Computed values

AlMg₃Sr₄ in P4/mmm, neutral Mg-on-Sr antisite (8-fold site), 32-atom supercell, referenced to the pure elements | r2SCAN | formation energy: 0.42 eV
Mn2Pd9Ag in P4/mmm, neutral Mn-on-Ag antisite, 48-atom cell, from the pure elements | BEEF-vdW (remark: doubtful: it includes the strain energy of another functional's geometry) | formation energy: -0.88 eV